Compound  Symmetry  Case  Theory  Remark  Result
Ag  Fm-3m  interstitial H, another low site, H next to 4 Ag, 1.78 Å from the nearest ideal Ag site  r2SCAN  not checked against measurements  energy above the r2SCAN ground-state configuration (H coordinated by 6 Ag, ZPE not included) 0.06 eV
Cu  Fm-3m  interstitial F, another low site, F next to 4 Cu, 1.55 Å from the nearest ideal Cu site  PBEsol on rescaled r2SCAN geometries  not checked against measurements  energy above the r2SCAN ground-state configuration (F coordinated by 6 Cu, ZPE not included) 0.00 eV
cubic Mo$_{3}$Al intermetallic  Pm$\bar{3}$n  interstitial H, another low-energy configuration, H with 4 neighboring Mo, 1.75 Å from the closest Mo site of the perfect crystal  RPBE on rescaled r2SCAN geometries  not checked against measurements  ZPE-uncorrected site energy measured from the r2SCAN-preferred hydrogen site (coordination of 3 Mo and 1 Al) 0.04 eV
hexagonal hafnium  P6$_{3}$/mmc  interstitial H, another low-energy configuration, H with 6 neighboring Hf, 2.23 Å from the closest Hf site of the perfect crystal  r2SCAN  not checked against measurements  energy above the r2SCAN ground-state configuration (H coordinated by 4 Hf, ZPE not included) 0.10 eV
cubic nickel monoaluminide  Pm$\bar{3}$m  interstitial C, alternative low-energy configuration, C coordinated to 2 Al and 4 Ni, 1.43 Å from the closest Al site of the defect-free lattice  r2SCAN  not checked against measurements  ZPE-uncorrected site energy measured from the r2SCAN-preferred carbon site (coordination of 2 Ni and 4 Al) 0.02 eV
trigonal divanadium nitride  P$\bar{3}$1m  interstitial H, alternative low-energy configuration, H coordinated to 6 V and 2 N, 1.96 Å from the closest V site of the defect-free lattice  RPBE on rescaled r2SCAN geometries  not checked against measurements  ZPE-uncorrected site energy measured from the r2SCAN-preferred hydrogen site (coordination of 6 V and 2 N) 0.05 eV
orthorhombic nickel monosilicide  Pnma  interstitial F, another low site, F takes a site of Si and pushes that atom out, F next to 1 Si and 2 Ni, host Si displaced off the lattice sites, 0.64 Å from the nearest ideal Si site  RPBE on rescaled r2SCAN geometries  not checked against measurements  relative energy (above r2SCAN's most stable site, which has F next to 1 Si and 2 Ni, host Si displaced off the lattice sites; without zero-point energy) 0.15 eV
hexagonal titanium  P6$_{3}$/mmc  interstitial H, another low-energy configuration, H with 4 neighboring Ti, 1.76 Å from the closest Ti site of the perfect crystal  r2SCAN  not checked against measurements  energy above the r2SCAN ground-state configuration (H coordinated by 6 Ti, ZPE not included) 0.08 eV